(2×1) dimer reconstruction of silicon (100) bearing one chemisorbed hydrogen atom on each dimer atom, reaction Si-H* + SiH4 → Si-SiH3* + H2 (ligand exchange on a hydrogen-ended surface), 1.18 nm² cell by RPBE//r²SCAN+rVV10 (remark: not checked against measurements) → adsorption energy before reaction (negative if bound) 0.18 eV, reaction energy (from the separated reactants to the separated products) 0.02 eV, reaction energy (from the separated reactants to the adsorbed products, before desorption) 0.08 eV, desorption energy of the gaseous product -0.06 eV
(101)-oriented α-cristobalite SiO2 with 4.9 single surface silanol groups per square nanometer, etch step (*O)3Si(OCH3) + HCl(g) → (*O)3SiCl + CH3OH(g) (HCl replacing OCH3), 1.63 nm² cell by rev-vdW-DF2//r²SCAN+rVV10 (remark: not checked against measurements) → adsorption energy before reaction (negative if bound) -0.45 eV, reaction energy (from the separated reactants to the separated products) 0.24 eV, reaction energy (from the separated reactants to the adsorbed products, before desorption) -0.05 eV, desorption energy of the gaseous product 0.28 eV